Calculated properties

With r²SCAN, we obtain for Al5Fe2Ta (No. 139) an electrons per atom (filled shells, Ta 5d) of 4.5, a band centre from the Fermi level (filled shells, Ta 5d) of -2.61 eV, an electrons per atom (filled shells, Fe 3d) of 6.9, a band centre from the Fermi level (filled shells, Fe 3d) of -2.45 eV, an electrons per atom (filled shells, Al 3p) of 2.2 and a band centre from the Fermi level (filled shells, Al 3p) of -4.29 eV.
With r²SCAN, we obtain for Ir5Y2B2 (No. 166) an electrons per atom (filled shells, Y 4d) of 2.1, a band centre from the Fermi level (filled shells, Y 4d) of -2.70 eV, an electrons per atom (filled shells, Ir 5d) of 7.9, a band centre from the Fermi level (filled shells, Ir 5d) of -3.12 eV, an electrons per atom (filled shells, B 2p) of 2.5 and a band centre from the Fermi level (filled shells, B 2p) of -4.94 eV.
Calculations on InMg5Sc6 (No. 65) with r²SCAN yield an electrons per atom (filled shells, Sc 3d) of 2.0, a band centre from the Fermi level (filled shells, Sc 3d) of -0.99 eV, an electrons per atom (filled shells, In 5s) of 1.4, a band centre from the Fermi level (filled shells, In 5s) of -5.81 eV, an electrons per atom (filled shells, In 5p) of 3.2 and a band centre from the Fermi level (filled shells, In 5p) of -2.05 eV.
Calculations on Hg2GeS (No. 160) with r2SCAN+rVV10 yield an electrons per atom (filled shells, Hg 5d) of 10, a band centre from the valence band top (filled shells, Hg 5d) of -5.88 eV, an electrons per atom (filled shells, Ge 4s) of 1.8, a band centre from the valence band top (filled shells, Ge 4s) of -7.14 eV, an electrons per atom (filled shells, Ge 4p) of 2.1 and an electrons per atom (filled shells, S 3p) of 4.4.
Calculations on PtRuNi2 (No. 123) with r²SCAN yield an electrons per atom (filled shells, Ni 3d) of 8.8, a band centre from the Fermi level (filled shells, Ni 3d) of -1.99 eV, an electrons per atom (filled shells, Ru 4d) of 7.2, a band centre from the Fermi level (filled shells, Ru 4d) of -3.29 eV, an electrons per atom (filled shells, Pt 5d) of 9.0 and a band centre from the Fermi level (filled shells, Pt 5d) of -3.74 eV.
Calculations on Cd2CaTeO6 (No. 14) with r²SCAN yield an electrons per atom (filled shells, O 2p) of 5.2 and a band centre from the valence band top (filled shells, O 2p) of -2.02 eV.
With r2SCAN+U, we obtain for FeLuO3 (No. 185) an electrons per atom (filled shells, O 2p) of 5.1 and a band centre from the valence band top (filled shells, O 2p) of -2.84 eV.
Calculations on Co12La2As7 (No. 174) with r²SCAN yield an electrons per atom (filled shells, La 5d) of 2.5, an electrons per atom (filled shells, La 4f) of 0.2, a band centre from the Fermi level (filled shells, La 4f) of -1.81 eV, an electrons per atom (filled shells, Co 3d) of 7.9, a band centre from the Fermi level (filled shells, Co 3d) of -1.89 eV and an electrons per atom (filled shells, As 4s) of 1.6.
With r2SCAN+rVV10, we obtain for C16H14CdN6S4 (No. 2) an electrons per atom (filled shells, Cd 4d) of 9.9, a band centre from the valence band top (filled shells, Cd 4d) of -7.00 eV, an electrons per atom (filled shells, C 2p) of 2.6, a band centre from the valence band top (filled shells, C 2p) of -4.99 eV, an electrons per atom (filled shells, N 2p) of 3.6 and a band centre from the valence band top (filled shells, N 2p) of -4.21 eV.
Calculations on CaMgGa3 (Cmcm) with r²SCAN yield an electrons per atom (filled shells, Ga 4s) of 1.2, a band centre from the Fermi level (filled shells, Ga 4s) of -6.62 eV, an electrons per atom (filled shells, Ga 4p) of 2.8 and a band centre from the Fermi level (filled shells, Ga 4p) of -2.49 eV.
With r²SCAN, we obtain for RuNiMnSi (No. 216) an electrons per atom (filled shells, Mn 3d) of 5.6, a band centre from the Fermi level (filled shells, Mn 3d) of -3.14 eV, an electrons per atom (filled shells, Ni 3d) of 8.8, a band centre from the Fermi level (filled shells, Ni 3d) of -3.17 eV, an electrons per atom (filled shells, Ru 4d) of 7.6 and a band centre from the Fermi level (filled shells, Ru 4d) of -3.29 eV.
With r²SCAN, we obtain for SnAl2Au4 (No. 166) an electrons per atom (filled shells, Sn 5p) of 2.6 and a band centre from the Fermi level (filled shells, Sn 5p) of -3.49 eV.
Calculations on Al9Au4Y11 (No. 65) with r²SCAN yield an electrons per atom (filled shells, Y 4d) of 2.2, a band centre from the Fermi level (filled shells, Y 4d) of -2.25 eV, an electrons per atom (filled shells, Au 5d) of 9.5, a band centre from the Fermi level (filled shells, Au 5d) of -5.58 eV, an electrons per atom (filled shells, Al 3p) of 2.3 and a band centre from the Fermi level (filled shells, Al 3p) of -2.18 eV.
Calculations on Cu6AgZn12 (R-3) with r²SCAN yield an electrons per atom (filled shells, Cu 3d) of 9.8, a band centre from the Fermi level (filled shells, Cu 3d) of -3.48 eV, an electrons per atom (filled shells, Ag 4d) of 9.8, a band centre from the Fermi level (filled shells, Ag 4d) of -5.91 eV, an electrons per atom (filled shells, Zn 3d) of 10 and a band centre from the Fermi level (filled shells, Zn 3d) of -7.97 eV.
Calculations on Ga4Mn3CaO12 (No. 204) with r2SCAN+U yield an electrons per atom (filled shells, Mn 3d) of 4.9, a band centre from the Fermi level (filled shells, Mn 3d) of -3.26 eV, an electrons per atom (filled shells, Ga 4s) of 0.5, a band centre from the Fermi level (filled shells, Ga 4s) of -6.05 eV, an electrons per atom (filled shells, Ga 4p) of 0.7 and a band centre from the Fermi level (filled shells, Ga 4p) of -3.91 eV.
Calculations on Sn2Au4Sb (No. 11) with r²SCAN yield an electrons per atom (filled shells, Sb 5s) of 1.8, a band centre from the Fermi level (filled shells, Sb 5s) of -9.31 eV, an electrons per atom (filled shells, Sb 5p) of 3.2 and a band centre from the Fermi level (filled shells, Sb 5p) of -3.52 eV.
Calculations on Ca2InSi2 (P4/mbm) with r²SCAN yield an electrons per atom (filled shells, In 5s) of 1.3, a band centre from the Fermi level (filled shells, In 5s) of -5.71 eV, an electrons per atom (filled shells, In 5p) of 2.5, a band centre from the Fermi level (filled shells, In 5p) of -2.69 eV, an electrons per atom (filled shells, Si 3p) of 3.4 and a band centre from the Fermi level (filled shells, Si 3p) of -2.48 eV.
Calculations on CuPdNi4 (No. 12) with r²SCAN yield an electrons per atom (filled shells, Ni 3d) of 8.8, a band centre from the Fermi level (filled shells, Ni 3d) of -2.06 eV, an electrons per atom (filled shells, Pd 4d) of 9.4, a band centre from the Fermi level (filled shells, Pd 4d) of -3.63 eV, an electrons per atom (filled shells, Cu 3d) of 9.7 and a band centre from the Fermi level (filled shells, Cu 3d) of -2.91 eV.
With r²SCAN, we obtain for W5Nb4 (No. 139) an electrons per atom (filled shells, Nb 4d) of 4.3, a band centre from the Fermi level (filled shells, Nb 4d) of -2.02 eV, an electrons per atom (filled shells, W 5d) of 4.9 and a band centre from the Fermi level (filled shells, W 5d) of -2.38 eV.
Calculations on Y5Si3C (No. 193) with r²SCAN yield an electrons per atom (filled shells, Y 4d) of 2.0, an electrons per atom (filled shells, Si 3p) of 3.2, a band centre from the Fermi level (filled shells, Si 3p) of -1.76 eV, an electrons per atom (filled shells, C 2p) of 3.3 and a band centre from the Fermi level (filled shells, C 2p) of -1.61 eV.
With r²SCAN, we obtain for Au6ZnAl2 (Fmmm) an electrons per atom (filled shells, Au 5d) of 9.7, a band centre from the Fermi level (filled shells, Au 5d) of -5.18 eV, an electrons per atom (filled shells, Zn 3d) of 10, a band centre from the Fermi level (filled shells, Zn 3d) of -8.10 eV, an electrons per atom (filled shells, Al 3p) of 2.6 and a band centre from the Fermi level (filled shells, Al 3p) of -4.91 eV.
Calculations on InScLa2 (No. 11) with r²SCAN yield an electrons per atom (filled shells, La 5d) of 2.4, a band centre from the Fermi level (filled shells, La 5d) of -1.15 eV, an electrons per atom (filled shells, La 4f) of 0.1, a band centre from the Fermi level (filled shells, La 4f) of -0.73 eV, an electrons per atom (filled shells, Sc 3d) of 1.6 and a band centre from the Fermi level (filled shells, Sc 3d) of -0.90 eV.
Calculations on CuPt2Fe (No. 123) with r²SCAN yield an electrons per atom (filled shells, Fe 3d) of 6.4, a band centre from the Fermi level (filled shells, Fe 3d) of -4.32 eV, an electrons per atom (filled shells, Pt 5d) of 9.1, a band centre from the Fermi level (filled shells, Pt 5d) of -3.80 eV, an electrons per atom (filled shells, Cu 3d) of 9.7 and a band centre from the Fermi level (filled shells, Cu 3d) of -2.84 eV.
Calculations on AlIr2Co2Ti2Mg (No. 115) with r²SCAN yield an electrons per atom (filled shells, Al 3p) of 2.6 and a band centre from the Fermi level (filled shells, Al 3p) of -3.77 eV.
Calculations on InScZnS3 (No. 63) with r²SCAN yield an electrons per atom (filled shells, Zn 3d) of 10, a band centre from the valence band top (filled shells, Zn 3d) of -7.17 eV, an electrons per atom (filled shells, Sc 3d) of 1.6, an electrons per atom (filled shells, In 5s) of 1.9, a band centre from the valence band top (filled shells, In 5s) of -3.03 eV and an electrons per atom (filled shells, In 5p) of 0.9.
Calculations on SnGaIn (No. 69) with r²SCAN yield an electrons per atom (filled shells, Ga 4p) of 2.0, a band centre from the Fermi level (filled shells, Ga 4p) of -4.21 eV, an electrons per atom (filled shells, Sn 5s) of 1.6, a band centre from the Fermi level (filled shells, Sn 5s) of -6.38 eV, an electrons per atom (filled shells, Sn 5p) of 2.1 and a band centre from the Fermi level (filled shells, Sn 5p) of -3.27 eV.
With r²SCAN, we obtain for Y2Pd3ZnAl4 (P-4m2) an electrons per atom (filled shells, Y 4d) of 2.0, a band centre from the Fermi level (filled shells, Y 4d) of -2.13 eV, an electrons per atom (filled shells, Pd 4d) of 9.3, a band centre from the Fermi level (filled shells, Pd 4d) of -3.77 eV, an electrons per atom (filled shells, Zn 3d) of 9.9 and a band centre from the Fermi level (filled shells, Zn 3d) of -7.54 eV.
With r²SCAN, we obtain for GaPd3Ba2 (No. 63) an electrons per atom (filled shells, Ba 5p) of 6.0, a band centre from the Fermi level (filled shells, Ba 5p) of -13.89 eV, an electrons per atom (filled shells, Pd 4d) of 9.5, a band centre from the Fermi level (filled shells, Pd 4d) of -2.81 eV, an electrons per atom (filled shells, Ga 4s) of 1.4 and a band centre from the Fermi level (filled shells, Ga 4s) of -6.24 eV.
With r2SCAN+rVV10, we obtain for GaSiSe (No. 166) an electrons per atom (filled shells, Ga 4s) of 1.1, a band centre from the valence band top (filled shells, Ga 4s) of -7.21 eV, an electrons per atom (filled shells, Ga 4p) of 1.8, an electrons per atom (filled shells, Si 3p) of 2.9, a band centre from the valence band top (filled shells, Si 3p) of -3.60 eV and an electrons per atom (filled shells, Se 4p) of 4.4.
Calculations on IrAg3I2Cl6 (No. 12) with r2SCAN+rVV10 yield an electrons per atom (filled shells, Ag 4d) of 9.8, a band centre from the Fermi level (filled shells, Ag 4d) of -3.09 eV, an electrons per atom (filled shells, Ir 5d) of 7.2, a band centre from the Fermi level (filled shells, Ir 5d) of -3.01 eV, an electrons per atom (filled shells, I 5p) of 5.2 and a band centre from the Fermi level (filled shells, I 5p) of -2.19 eV.
Calculations on TlZnInSe3 (P21/m) with r2SCAN+rVV10 yield an electrons per atom (filled shells, Tl 6s) of 1.9, a band centre from the valence band top (filled shells, Tl 6s) of -4.47 eV, an electrons per atom (filled shells, Tl 6p) of 0.9, an electrons per atom (filled shells, Zn 3d) of 10, a band centre from the valence band top (filled shells, Zn 3d) of -6.68 eV and an electrons per atom (filled shells, In 5s) of 1.0.
Calculations on C13H13NO2 (P21) with r2SCAN+rVV10 yield an electrons per atom (filled shells, C 2p) of 2.8, a band centre from the valence band top (filled shells, C 2p) of -5.51 eV, an electrons per atom (filled shells, H 1s) of 0.6, a band centre from the valence band top (filled shells, H 1s) of -6.48 eV, an electrons per atom (filled shells, O 2p) of 4.3 and a band centre from the valence band top (filled shells, O 2p) of -5.32 eV.